{"compound": "HfNi3Zn2", "space_group": "P-3m1, trigonal", "system": "In at the Zn position (In_Zn) (next to 3 Hf, 8 Ni and 3 Zn), 1 in 12", "method": "AM05", "remark": "doubtful: it includes the strain energy of another functional's geometry", "substitution energy [eV]": 0.30}
{"compound": "ordered BaSe0.25Te0.75", "space_group": "Pmmm, orthorhombic", "system": "S at the Te position (S_Te) (site 2 of 2), 1 in 12", "method": "TM", "remark": "doubtful: it includes the strain energy of another functional's geometry", "substitution energy [eV]": -0.60}
{"compound": "TiAl7", "space_group": "C2/m", "system": "Nb substituting for Ti, 1 in 9", "method": "HSE", "remark": "doubtful: it includes the strain energy of another functional's geometry", "substitution energy [eV]": 0.00}
{"compound": "TaS2", "space_group": "R-3m, rhombohedral", "system": "Pt at the Ta position (Pt_Ta), 1 in 8", "method": "PET-OMAD-S (machine-learned potential)", "remark": "doubtful: it includes the strain energy of another functional's geometry", "substitution energy [eV]": 2.72}